Relaxed structures from a DFT study of atomic O adsorbed on Ru/Si-terminated CsCl-type RuSi(110) precovered with 14.4 Si per nm²

They can include metastable forms and reference structures, such as a clean host or a free molecule. Learned potentials proposed many of the starting structures, and made any amorphous part.

A slab (ORu32Si46), relaxed in rev-vdW-DF2 with the first 32 atoms held:
79
Lattice="10.1525 0 0 -3.3842 9.5719 0 0 0 22.5" pbc="T T F"
Ru 0.846 1.196 6
Si 3.384 1.196 6
Ru 5.922 1.196 6
Si 8.46 1.196 6
Si 0 3.59 6
Ru 2.538 3.59 6
Si 5.076 3.59 6
Ru 7.614 3.59 6
Ru -0.846 5.982 6
Si 1.692 5.982 6
Ru 4.23 5.982 6
Si 6.768 5.982 6
Si -1.692 8.375 6
Ru 0.846 8.375 6
Si 3.384 8.375 6
Ru 5.922 8.375 6
Si 0 0 8.072
Ru 2.538 0 8.072
Si 5.076 0 8.072
Ru 7.614 0 8.072
Ru -0.846 2.393 8.072
Si 1.692 2.393 8.072
Ru 4.23 2.393 8.072
Si 6.768 2.393 8.072
Si -1.692 4.786 8.072
Ru 0.846 4.786 8.072
Si 3.384 4.786 8.072
Ru 5.922 4.786 8.072
Ru -2.538 7.179 8.072
Si 0 7.179 8.072
Ru 2.538 7.179 8.072
Si 5.076 7.179 8.072
Ru 0.853 1.193 10.148
Ru 2.55 3.589 10.121
Si 5.099 3.622 10.138
Ru 7.609 3.586 10.121
Ru 4.231 5.985 10.145
Si 6.798 6.018 10.134
Ru 0.834 8.375 10.126
Ru 5.924 8.374 10.134
Si 3.414 1.232 10.16
Ru 5.911 1.19 10.164
Si 8.423 1.152 10.157
Si -0.02 3.541 10.155
Si 1.657 5.929 10.164
Ru -0.863 5.98 10.171
Si 3.356 8.329 10.164
Si -1.674 8.404 10.15
Si 10.124 0.036 12.169
Ru 2.638 0.122 12.239
Ru 9.149 2.248 12.204
Si 1.713 2.362 12.172
Si 6.732 2.428 12.166
Ru 4.301 2.578 12.239
Ru 0.785 4.581 12.21
Si -1.642 4.719 12.183
Si 3.414 4.83 12.206
Ru 6.026 4.929 12.195
Ru 2.368 7.039 12.204
Si 5.068 7.146 12.195
Si -0.06 7.248 12.163
Ru 4.144 9.369 12.23
Si 1.719 9.526 12.192
Ru -2.503 7.369 12.27
Si 7.539 5.842 14.239
Si 4.132 1.133 14.312
Si -0.094 1.424 14.406
Si -0.359 5.028 14.428
Si 0.994 6.939 14.41
Si -2.862 8.604 14.434
Si 6.388 0.322 14.46
Si 7.8 2.2 14.454
Si 1.253 3.345 14.482
Si 3.75 3.58 14.52
Si 6.145 3.987 14.505
Si 3.204 6.104 14.454
Si 4.434 8.076 14.503
Si -0.527 8.797 14.613
O 5.901 8.165 15.31

A slab (ORu32Si46), relaxed in rev-vdW-DF2 with the first 32 atoms held:
79
Lattice="10.1525 0 0 -3.3842 9.5719 0 0 0 22.5" pbc="T T F"
Ru 0.846 1.196 6
Si 3.384 1.196 6
Ru 5.922 1.196 6
Si 8.46 1.196 6
Si 0 3.59 6
Ru 2.538 3.59 6
Si 5.076 3.59 6
Ru 7.614 3.59 6
Ru -0.846 5.982 6
Si 1.692 5.982 6
Ru 4.23 5.982 6
Si 6.768 5.982 6
Si -1.692 8.375 6
Ru 0.846 8.375 6
Si 3.384 8.375 6
Ru 5.922 8.375 6
Si 0 0 8.072
Ru 2.538 0 8.072
Si 5.076 0 8.072
Ru 7.614 0 8.072
Ru -0.846 2.393 8.072
Si 1.692 2.393 8.072
Ru 4.23 2.393 8.072
Si 6.768 2.393 8.072
Si -1.692 4.786 8.072
Ru 0.846 4.786 8.072
Si 3.384 4.786 8.072
Ru 5.922 4.786 8.072
Ru -2.538 7.179 8.072
Si 0 7.179 8.072
Ru 2.538 7.179 8.072
Si 5.076 7.179 8.072
Ru 0.842 1.193 10.142
Si 3.412 1.232 10.126
Ru 2.547 3.589 10.133
Ru 7.605 3.592 10.127
Si 6.8 6.017 10.148
Si -1.674 8.402 10.133
Ru 0.842 8.371 10.123
Ru 5.929 8.374 10.137
Si 8.425 1.143 10.167
Ru 5.91 1.198 10.167
Si -0.029 3.537 10.159
Si 5.093 3.618 10.154
Si 1.662 5.929 10.165
Ru -0.855 5.977 10.156
Ru 4.238 5.982 10.15
Si 3.363 8.326 10.163
Si -0.035 7.21 12.145
Si 0.027 0.031 12.214
Ru 2.633 0.143 12.191
Ru 9.134 2.245 12.203
Si 1.684 2.361 12.178
Si 6.701 2.452 12.158
Ru 0.762 4.587 12.213
Si -1.657 4.734 12.18
Si 3.423 4.834 12.205
Ru 6.028 4.904 12.236
Ru 2.372 7.032 12.214
Si 5.099 7.139 12.178
Ru -2.46 7.343 12.248
Ru 4.147 9.37 12.228
Si 1.723 9.526 12.176
Ru 4.26 2.568 12.259
Si 4.025 1.02 14.249
Si 7.519 5.859 14.322
Si -0.164 1.288 14.442
Si 7.754 2.002 14.387
Si -0.355 5.06 14.425
Si 3.159 6.079 14.442
Si 0.98 6.987 14.431
Si -0.744 8.684 14.441
Si 6.309 0.158 14.459
Si 1.125 3.26 14.495
Si 3.553 3.548 14.476
Si 6.328 3.878 14.504
Si 4.527 8.011 14.462
Si 7.03 8.29 14.527
O 4.955 3.71 15.44
